DFT results

Crystal	Space group	Method	Theoretical VBM–CBM gap [eV]	measured
WRu	R3	LAK	0.00	WRu (phase not stated): band gap = 0 eV (a metal, no gap)